First-principles data

Q: What does PET-OMAD-S (machine-learned potential) give for Pb₃SiC (Ima2, orthorhombic)?
A: The formation energy is 0.5 eV per atom.